DFT results

Pb2NiNpO8 (Cmmm) by r2SCAN+U → sizes of spin moments (with spin-orbit coupling, Ni) 1.70 μB, sizes of spin moments (with spin-orbit coupling, Np) 0.99 μB
IrNi2 (Immm) by r²SCAN → sizes of spin moments (with spin-orbit coupling, Ni) 0.81 μB, sizes of spin moments (with spin-orbit coupling, Ir) 0.73 μB, net spin moment (with spin-orbit coupling) 2.26 μB per formula unit
Ba3Hf2MnO9 (P-3m1) by r2SCAN+U → sizes of spin moments (with spin-orbit coupling, Mn) 2.67 μB
Pd5PtTi6 (Cmmm) by r²SCAN → sizes of spin moments (with spin-orbit coupling, Ti) 0.63 μB